First-principles data

At the DFT (r2SCAN) level, Ca2 Pd4 Si3 (space group Cmce, orthorhombic) shows a bare Drude plasma energy of 4.01 eV, a minimum Drude plasma frequency over polarization directions of 3.85 eV, a lowest plasmon energy ħω_pl of 14.17 eV, a Q_LSP (−ε′/ε″) at 633 nm of 0.42, a solar absorptance α_s (opaque) of 39 % and a daylight transmission at 10 nm thickness of 34 %.
At the DFT (r2SCAN) level, Cu3 Ni1 Sb4 Sr2 (space group P-4m2, tetragonal) shows a bare Drude plasma energy of 4.30 eV, a minimum Drude plasma frequency over polarization directions of 2.79 eV, a lowest plasmon energy ħω_pl of 13.60 eV, a solar absorptance α_s (opaque) of 44 %, a daylight transmission at 10 nm thickness of 40 % and a width of the photon-energy range with hyperbolic dispersion of 0.27 eV.
At the DFT (r2SCAN) level, Au6 Ga1 Hf2 (space group C2/m, monoclinic) shows a bare Drude plasma energy of 3.97 eV, a minimum Drude plasma frequency over polarization directions of 3.12 eV, a lowest plasmon energy ħω_pl of 11.96 eV, a solar absorptance α_s (opaque) of 44 %, a daylight transmission at 10 nm thickness of 23 % and a width of the photon-energy range with hyperbolic dispersion of 0.00 eV.
At the DFT (r2SCAN) level, HfNiRuZn (space group Pmmm) shows a bare Drude plasma energy of 3.03 eV, a minimum Drude plasma frequency over polarization directions of 2.70 eV, a lowest plasmon energy ħω_pl of 16.77 eV, a solar absorptance α_s (opaque) of 43 %, a daylight transmission at 10 nm thickness of 16 % and a width of the photon-energy range with hyperbolic dispersion of 0.00 eV.